compound	symmetry	case	functional	mean bond length at the Si site for 10-fold coordination [angstrom]	mean bond length at the Ge site for 10-fold coordination [angstrom]
Ru4SiGe	P2_1/c, monoclinic	2 + 2 superlattice	r2SCAN meta-GGA	2.579	2.633